Computed values

We ran TASK on an O vacancy near the interface of amorphous Al2O3 on amorphous SiO2 (2.1 Å into the amorphous Al2O3 from interface 1, at a site bonded to 3 Al) (remark: one site in one model; an unsure charge correction; a lower structure may be missing; the same calculation in HSE06 missed its lab check) and found that its transition level above valence band of amorphous Al2O3 (+2/0) is 3.24 eV.